First-principles data

Task: estimate the PBE+D3(BJ) result for a sheet of Mo2Se3Te in Pmc21 (2 layers) (remark: doubtful).
Answer: CBM depth below vacuum 3.6 eV

Task: estimate the r2SCAN result for the (110) face of zincblende SnC (hydrogen-terminated film, 5.3 Å thick).
Answer: CBM depth below vacuum 2.2 eV